First-principles data

Sr2YNbO6 (strontium yttrium niobate) (space group P2_1/c, no. 14) was studied in r²SCAN, where its incompressibility equals 147 GPa.